Formula; Space group; Functional; E_form [eV/atom]
Sb4TeSe3I4; P3m1, no. 156; LDA; -0.45
WMo2S2Se4; Cm, no. 8; r2SCAN+D3(BJ); -0.81